Computed values

| crystal | symmetry | case | functional | remark | result | observed |
|---|---|---|---|---|---|---|
| α-PbO2-type TiO2 | - | (100) surface, 6.8 Å thin film | DFT (PBE) | - | γ_surf 1.10 J m⁻² | TiO2 (rutile, P42/mnm): mean surface energy 2.2 J/m² (anhydrous surface) |
| Mg2ZnO3 | I4/mmm | (001) surface, 12.7 Å thin film | rigid-ion Morse (force field) | - | γ_surf 1.10 J m⁻² | - |
| HfPtSi2 | Pmn21 | (010) surface, 11.5 Å film | DFT (PBE) | - | E_vac − E_F 3.82 eV | - |
| Nb2CN | Pnnm | - | r2SCAN meta-GGA | - | density of states within about 0.4 eV of the Fermi energy 0.404 states/eV per atom | - |
| HfZrSiGeO8 | I-4 | - | PW91 | - | electron band mass 1.63 m0 | - |
| BaSrAl7Ge | P4mm | neutral Al monovacancy (VAl) (site 4 of 5), supercell size: 30 atoms, reference: pure elements | DFT (PBE) | - | formation energy 1.10 eV | - |
| ordered Si0.5Sn0.5 | Imm2 | (100) surface, H-passivated thin film, t = 4.2 Å | DFT (PBEsol) | - | EA 3.13 eV | - |
| moissanite-6H (SiC) | - | Bi atom occupying a Si lattice site (BiSi) (site 1 of 3), on 1 of 24 sublattice sites | DFT (PBEsol) | - | lattice parameter a 3.110 Å; lattice constant c 15.26 Å; mean dopant–neighbour distance over the 4 closest atoms 2.140 Å; relative change in volume per atom 2.576 % | - |
| HfGeZrTiO8 | Pm | - | MACE-MPA-0 (machine-learned potential) | - | formation energy from the elements -2.99 eV atom⁻¹ | - |
| AlGaO3 | R3c | (11-20) surface, 7.3 Å thin film | DFT-LDA | - | γ_surf 2.03 J m⁻² | - |
| W2MoSi6 | C222 | neutral H interstitial, 36-atom cell, from the pure elements | MACE-MPA-0 (machine-learned potential) | - | formation energy 1.38 eV | - |
| Rb2SnF6 | P-3m1 | - | HSE06 hybrid DFT | - | calculated bandgap 7.56 eV | - |
| La3AgGeS7 | P63 | - | DFT (PBEsol) | - | electron band mass 0.94 m0 | - |
| ThSiS | I4/mmm | As atom occupying a Si lattice site (AsSi), on 1 of 10 sublattice sites | DFT (PBEsol) | - | density of states within about 0.4 eV of the Fermi energy 0.244 states/eV per atom | - |
| ZnCd2Mn3Te6 | P312 | - | DFT (PBE) | not the ground state | density of states within about 0.4 eV of the Fermi energy 0.405 states/eV per atom; near-E_F spin polarization 3.01 %; largest atomic spin magnetic moment 4.236 Bohr magnetons | - |
| layered hexagonal AlN | - | (10-10) surface, 8.6 Å thin film | r2SCAN meta-GGA | - | valence band maximum below the vacuum level 4.93 eV | AlN (P63mc): ionisation energy 9.5 eV (air-exposed epitaxial film, unchanged after sputter and anneal, synchrotron ARUPS) |
| NaLaO2 | I41/amd | (110) surface, 8.5 Å film | HSEsol | - | EA 1.46 eV | - |
| ordered AlSb0.75P0.25 | P-43m | - | WC | - | cell volume per atom 27.2 Å3/atom | - |
| L10 NiFe | P4/mmm | (110) surface, 14.0 Å thin film | MACE-MPA-0 (machine-learned potential) | - | γ_surf 2.59 J m⁻² | - |
| ordered CuBr0.5Cl0.5 | P-4m2 | - | GFN1-xTB (tight binding) | - | bulk modulus K 55 GPa | - |
| ordered Hg0.5Mg0.5Se | P3m1 | - | mBJ | - | calculated largest energy gap near the Fermi level 1.184 eV; calculated energy gap between occupied and unoccupied states 1.184 eV | - |
| BiSbSe3 | Cm | two-dimensional structure, 1 layer thick | optB88-vdW | - | calculated bandgap 0.87 eV | - |
| Cu2Mn2AsSb | P4mm | neutral Cu monovacancy (VCu), calculated in a cell of 24 atoms | DFT (PBEsol) | not the ground state | average outward movement of the atoms coordinating the defect site -0.041 Å; maximum host-atom displacement Δr_max 0.452 Å | - |
| Ga4Al2PN5 | C2 | - | DFT (PBEsol) | doubtful | ε_s 11.4 | - |